Computed values

gas-phase dissociation SbMe2(NEt2) → SbMe(NEt2) + CH3
functional: B2GP-PLYP-D3(BJ)//ωB97X-D3(BJ)
remark: not checked against measurements
bond dissociation energy (BDE) at 0 K: 2.35 eV